Within r2SCAN+SOC, BaSrRh6Zn4 (P6/mmm) is found to have a near-Fermi-level density of states (DOS, window half-width ≈ 0.4 eV) of 0.956 states/eV per atom.
Bi2SnInNi2 (P42/mcm) was studied in DFT (LDA), where its near-Fermi-level density of states (DOS, window half-width ≈ 0.4 eV) equals 0.520 states/eV per atom.
CuIr2Ti (P4/mmm) was studied in DFT-PBEsol, where its near-Fermi-level density of states (DOS, window half-width ≈ 0.4 eV) equals 0.717 states/eV per atom.
Within rVV10, HfZr3Se6Te2 (P3m1) is found to have a near-Fermi-level density of states (DOS, window half-width ≈ 0.4 eV) of 0.262 states/eV per atom.
Within BEEF-vdW, W at the vanadium position (site 1 of 4) in V4CaO10 (Pm) (sublattice concentration 1/8) is found to have a near-Fermi-level density of states (DOS, window half-width ≈ 0.4 eV) of 0.184 states/eV per atom, a spin polarization around the Fermi energy of 30.81 %, a net μ_spin per cell of 2.399 μB and a maximum local spin moment of 0.898 μB.
Within DFT-r2SCAN, Pd4Hf3Si4 (Immm) is found to have a near-Fermi-level density of states (DOS, window half-width ≈ 0.4 eV) of 0.301 states/eV per atom.
Within rev-vdW-DF2, PtHf2S2Te3Se (Cm) is found to have a near-Fermi-level density of states (DOS, window half-width ≈ 0.4 eV) of 0.353 states/eV per atom.
A neutral Si-site vacancy (site 7 of 7) in Ge3Si7C2 (P3m1) (48-atom simulation cell) was studied in DFT-r2SCAN, where its near-Fermi-level density of states (DOS, window half-width ≈ 0.4 eV) equals 0.145 states/eV per atom.
Within BEEF-vdW, Al3GaCu2 (P-4m2) is found to have a near-Fermi-level density of states (DOS, window half-width ≈ 0.4 eV) of 0.304 states/eV per atom.
Zr substituting for Ta in TaMnGe (P-62m) (1 in 9) was studied in DFT-PBEsol (remark: doubtful), where its near-Fermi-level density of states (DOS, window half-width ≈ 0.4 eV) equals 0.624 states/eV per atom, its spin polarization around the Fermi energy equals 4.74 %, its net μ_spin per cell equals 2.276 μB and its maximum local spin moment equals 1.765 μB.
A neutral Rh-on-Al antisite (next to 10 Al and 1 Ru) in RuRhAl12 (Amm2) (28-atom cell) was studied in DFT-HSE06, where its near-Fermi-level density of states (DOS, window half-width ≈ 0.4 eV) equals 0.227 states/eV per atom.
Within SOGGA, Re at the Nb position in Nb3S4 (P63/m) (sublattice concentration 1/12) is found to have a near-Fermi-level density of states (DOS, window half-width ≈ 0.4 eV) of 0.320 states/eV per atom.